DFT results

## Ba₂SrLu₄O₉ (R32), at 20 GPa
r2SCAN meta-GGA results
lattice parameter a: 5.737 Å
lattice parameter c: 23.70 Å
ρ_calc: 8.895 g/cm^3
mean NN distance: 2.169 Å
d_min(Ba–first shell): 2.605 Å
maximum distance from Ba to its first-shell neighbors: 2.722 Å

## Ta₃Pd (Cmmm), at 4 GPa
r2SCAN meta-GGA results
lattice parameter a: 3.447 Å
unit-cell parameter b: 4.412 Å
lattice parameter c: 8.822 Å
ρ_calc: 16.07 g/cm^3
mean NN distance: 2.749 Å
d_min(Ta–first shell): 2.732 Å